Compound  System  Method  Remark  ¹⁷O quadrupolar coupling constant C_Q [MHz]
low-density a-InGaZnO4 (ρ = 5.53 g/cm³)  O atom (bonded to 3 In and 1 Zn at 1.94 to 2.27 Å), quenched sample no. 8, free of defects  LAK on r²SCAN geometries  such values missed their lab check; a learned potential made the glass  2.97